DFT results

According to r2SCAN, an O vacancy decorated with NH near the interface of amorphous Al$_{2}$O$_{3}$ on amorphous InGaZn$_{4}$O$_{7}$ (at a depth of 0.1 Å in amorphous Al$_{2}$O$_{3}$ from interface 1) (remark: one site in one model; a metastable level in HSE06; the passivant doesn't stay bonded at the defect; includes a wider rearrangement of the stack; the same calculation in HSE06 missed its lab check) has a Fermi level above the amorphous InGaZn$_{4}$O$_{7}$ VBM at which charge states +2 and +1 have equal formation energy of 0.87 eV.
At the HISS level, V_O + S near the interface of a-HfO$_{2}$ on a-InGaZn$_{4}$O$_{7}$ (at a depth of 0.6 Å in amorphous InGaZn$_{4}$O$_{7}$ from interface 1) (remark: one site in one model; one charge is only metastable; the glass itself may hold the carrier; includes a wider rearrangement of the stack; the same calculation in HSE06 missed its lab check) shows a Fermi level above the amorphous InGaZn$_{4}$O$_{7}$ VBM at which charge states +4 and +3 have equal formation energy of 3.67 eV and a Fermi level above the amorphous InGaZn$_{4}$O$_{7}$ VBM at which charge states +2 and +1 have equal formation energy of 3.63 eV.